DFT results

Ru₂SeS₃ (No. 148) by r²SCAN+rVV10 -> calculated energy gap 0.6 eV
Sr₂Sn (No. 62) by DFT (r2SCAN) -> net magnetization 0.0 μ_B/atom
LaNi₂Ag₃Sb₄ (No. 7), without spin polarization by r²SCAN+rVV10 -> E_form -0.4 eV/atom
NiSi₉ (No. 164) by DFT (r2SCAN) -> calculated energy gap 0.0 eV